DFT results

[r²SCAN] AsLa₄S₂Sn [P2/m], P substituting for As, 1 in every 4 substituted: cell length a = 7.489 Å, lattice constant b = 4.371 Å, lattice constant c = 7.577 Å, doped-site bond distance d_avg, averaged over the 6 nearest neighbours = 3.040 Å, relative change in mean atomic volume = -0.406 %
[r²SCAN] Sr3SiO [Imma]: cell length a = 7.107 Å, lattice constant b = 10.08 Å, lattice constant c = 7.148 Å
[r²SCAN+rVV10] orthorhombic CuGeO₃ [Pmma], Li substituting for Ge, 1 in every 6 substituted (remark: not the ground state): cell length a = 8.095 Å, lattice constant b = 2.914 Å, lattice constant c = 4.722 Å, doped-site bond distance d_avg, averaged over the 4 nearest neighbours = 1.908 Å, relative change in mean atomic volume = -4.386 %
[r²SCAN] orthorhombic PdSi, Ti substituting for Pd, 1 in every 16 substituted: cell length a = 5.618 Å, lattice constant b = 3.382 Å, lattice constant c = 6.235 Å, doped-site bond distance d_avg, averaged over the 10 nearest neighbours = 2.704 Å, relative change in mean atomic volume = 0.314 %